First-principles data

We ran DFT (r2SCAN) on KCeF5 in Immm and found that its ΔE to next CB is 0.16 eV, its hole effective mass is 4.3 m_e, its hole density-of-states effective mass is 15 m_e, its effective DOS Nv (T = 300 K) is 1.4e+21 cm⁻³ and its VB1–VB2 splitting is 0.00 eV.

When Ba2MnSe3 in Pnma is calculated with r²SCAN+rVV10, the average electron effective mass is 0.62 m_e.

We ran r²SCAN+U+rVV10 on CeAg2CuCl8 in P-1 and found that its electric field gradient Vzz at Ag is -3.07 ×10²¹ V/m², its asymmetry parameter η of the Ag EFG tensor is 0.66, its electric field gradient Vzz at Cu is -12.2 ×10²¹ V/m², its asymmetry parameter η of the Cu EFG tensor is 0.26, its absolute value of eQV_zz/h at the copper nucleus is 64.7 MHz and its highest zero-field quadrupole resonance frequency of the Cu nuclei is 32.7 MHz.

We ran DFT (r2SCAN) on Hf6ZnIn2 in P-62m and found that its In 5p orbital occupancy per atom is 2.5 and its occupied In 5p band centre relative to EF is -2.45 eV.

When La2Bi in I4/mmm is calculated with r²SCAN+rVV10, the nearest-neighbour spacing d(La–La) is 3.29 Å and the dNN(La–Bi) is 3.39 Å.

When Mg2Au4AlSn in R-3m is calculated with DFT (r2SCAN), the dNN(Au–Al) is 2.66 Å, the dNN(Mg–Au) is 2.72 Å and the dNN(Au–Sn) is 2.95 Å.

When Na3CrH6 in R-3 is calculated with DFT (r2SCAN), the average volume per atom is 11.2 Å^3/atom.

We ran r²SCAN+rVV10 on RaClF in P4/nmm and found that its heat of formation is -3.62 eV per atom.